Computed values

PBEsol ΔSCF on r²SCAN+rVV10 geometries predicts that a surface Hf atom (bonded to 3 O and 4 F; 2.7 Å below the surface's top heavy atom) of amorphous HfO2 with 6.7 F per nm² (remark: its lab check passed, but had no case like this; one small patch, and a learned potential made the glass; the surface is metastable, as it has a lower form; its calibration, in a metal, may not carry over; less sure for a transition metal in a compound) has a Hf 4f7/2 binding energy (referenced to the vacuum level, calibrated to one measured line) of 22.48 eV.